DFT results

Within r²SCAN+U, Cr2CeCsO8 [C2/m, #12] is found to have a magnetization of 0.048 T.
Ni2SrF6 [P-31m, #162] was studied in r²SCAN+U, where its magnetization equals 0.37 T.